Calculated properties

When monoclinic Cu4Co2O5 (space group Pc, No. 7) is calculated with r2SCAN+U, the cell volume per atom is 13.6 Å^3/atom.
When rhombohedral CdSn2As2 (space group R3m, No. 160) is calculated with r2SCAN+rVV10, the ρ is 6.27 g/cm³, the energy above the convex hull of competing phases is 69 meV/atom, the cohesive energy of the solid is 2.95 eV atom⁻¹ and the DOS at EF is 0.27 per eV per atom.
When an orthorhombic Ba2Ge(001) slab (space group Pnma, No. 62) is calculated with r2SCAN, the ionization energy is 1.99 eV.
We ran r2SCAN on trigonal Co3Pt2O7 (space group P-3c1, No. 165) and found that its cell volume per atom is 9.8 Å^3/atom.
We ran r2SCAN+rVV10 on triclinic Pt2Se (space group P-1, No. 2) (ISPIN = 1) and found that its ρ is 14.68 g/cm³, its cohesive energy of the solid is 5.24 eV atom⁻¹ and its DOS at EF is 0.527 per eV per atom.
When orthorhombic Ca3Ag4Si3 (space group Immm, No. 71) is calculated with r2SCAN, the cell volume per atom is 21.3 Å^3/atom.
We ran DD-r2SCANH on monoclinic CaSO4 (space group Cm, No. 8) and found that its difference between the lowest direct and fundamental band gaps (E_dir − Eg) in DD-r2SCANH is 0.25 eV.
We ran r2SCAN on trigonal K3(ClO4)2Cl (space group P3m1, No. 156) (ISPIN = 1) and found that its computed bandgap is 5.57 eV.
We ran r2SCAN+rVV10 on NbSiSe3 (space group R-3) and found that its largest site-resolved magnetic moment is 1.04 μ_B, its magnetization is 0.00 T and its energetic preference for ferromagnetism over the lowest-lying alternative ordering is -61 meV per magnetic atom.
We ran r2SCAN+rVV10 on monoclinic AgCu2SbO4 (space group C2/c, No. 15) and found that its ρ is 6.29 g/cm³, its energy above the convex hull of competing phases is 151 meV/atom, its cohesive energy of the solid is 4.05 eV atom⁻¹ and its DOS at EF is 0.06 per eV per atom.
When MgMo2O7 (space group P-1) is calculated with HSE06, the computed direct band gap is 3.79 eV.
We ran r2SCAN on orthorhombic Ga2B3 (space group Cmmm, No. 65) and found that its ρ is 4.44 g/cm³, its energy above the convex hull of competing phases is 300 meV/atom, its cohesive energy of the solid is 4.55 eV atom⁻¹ and its DOS at EF is 0.19 per eV per atom.